DFT (PBEsol) gives MgZnSe2 [P63mc] an a-axis lattice constant of 4.081 Å, a unit-cell edge length c of 13.43 Å, a calculated density of 4.246 g/cm3, a mean distance to the closest neighbouring atom of 2.472 Å and a smallest interatomic separation of 2.439 Å.
PBE+D3(BJ) predicts that a Cl_Se center (site 8 of 8) in InGa7Se8 [Pm] (6.25% Cl doping) has an a-axis lattice constant of 6.616 Å, a b-axis length of 3.810 Å, a unit-cell edge length c of 15.94 Å, a mean dopant-site bond length (CN = 3) of 2.753 Å and a per-atom volume change ΔV/V0 of 0.023 %.